DFT results

Calculations on AlB2N2As [Imm2] with DFT-PBEsol yield a heat of formation of -0.55 eV atom⁻¹.
With DFT-PBEsol, we obtain for ScAgLi2 [Fm-3m] (keeping the ScAgZn2 lattice) an average nearest-neighbor distance of 2.751 Å and an average nearest-neighbor distance at the 8-coordinate Li site of 2.751 Å.